Computed values

Mg2Na2PSb (P4/nmm, tetragonal), superlattice period 2 + 2 / optB88-vdW / harmonic average of the effective mass of holes over crystal directions: 0.465 m_e
As6B7N (I-4m2, tetragonal) / r²SCAN / harmonic average of the effective mass of holes over crystal directions: 0.253 m_e
AlB2N2P (I-4m2) / MS2 / harmonic average of the effective mass of holes over crystal directions: 0.438 m_e
Pb3Ge2Se2Te3 (R3m) / r²SCAN (remark: doubtful) / harmonic average of the effective mass of holes over crystal directions: 0.184 m_e
BeCdZn2Se4 (beryllium cadmium zinc selenide) (R3m, rhombohedral) / r2SCAN+D3(BJ)-ATM+SOC / harmonic average of the effective mass of holes over crystal directions: 0.375 m_e
GeMg4O8Si (F-43m, cubic) / PBEsol / harmonic average of the effective mass of holes over crystal directions: 2.102 m_e / shear modulus (VRH average): 109.3 GPa / E_Hill: 271.7 GPa / highest Γ-point phonon frequency of the simulation cell: 779.8 cm^-1 / ΔE_mix vs. Fd-3m Mg2SiO4 and Fd-3m Mg2GeO4: 4.270 meV atom⁻¹ / Poisson's ratio from the Hill-averaged bulk and shear moduli: 0.243
CaGeO7SiZr (P1, triclinic) / LDA (remark: doubtful) / harmonic average of the effective mass of holes over crystal directions: 3.040 m_e
CaIO6Rh (P312, trigonal) / r²SCAN (remark: doubtful) / harmonic average of the effective mass of holes over crystal directions: 2.906 m_e
SrCaO4 (C2) / PBEsol / harmonic average of the effective mass of holes over crystal directions: 1.495 m_e / shear modulus (VRH average): 39.67 GPa / E_Hill: 103.2 GPa / Poisson's ratio from the Hill-averaged bulk and shear moduli: 0.301 / longitudinal wave velocity of the polycrystalline aggregate: 5.974 km/s
InGa4AlN6 (indium gallium aluminum nitride) (P3m1, trigonal) / r²SCAN / harmonic average of the effective mass of holes over crystal directions: 0.654 m_e
AgCuLa2Mg2P4 (Cm, monoclinic) / PBEsol / harmonic average of the effective mass of holes over crystal directions: 0.377 m_e / shear modulus (VRH average): 45.38 GPa / E_Hill: 114.6 GPa / highest Γ-point phonon frequency of the simulation cell: 352.0 cm^-1 / ΔE_mix vs. P3m1 MgLaCuP2 and P3m1 MgLaAgP2: 0.263 meV atom⁻¹ / Poisson's ratio from the Hill-averaged bulk and shear moduli: 0.263
PdHgF6 (palladium mercury fluoride) (R-3, rhombohedral) / LDA+U (remark: doubtful) / harmonic average of the effective mass of holes over crystal directions: 2.586 m_e
Cu2S4SiSr (I-42m, tetragonal) / mTASK (remark: doubtful) / harmonic average of the effective mass of holes over crystal directions: 0.817 m_e
Br2FeH4O2 (C2/m, monoclinic) / AM05+U+SOC (remark: doubtful) / harmonic average of the effective mass of holes over crystal directions: 2.283 m_e
H3Hf3I3SeTe2 (Cm, monoclinic) / r2SCAN+D3(BJ) / harmonic average of the effective mass of holes over crystal directions: 0.641 m_e / highest Γ-point phonon frequency of the simulation cell: 1022 cm^-1 / ΔE_mix vs. R3m HfTeHI and R3m HfSeHI: 1.355 meV atom⁻¹
Be2Ge2P3Sb (C2) / TASK / harmonic average of the effective mass of holes over crystal directions: 0.209 m_e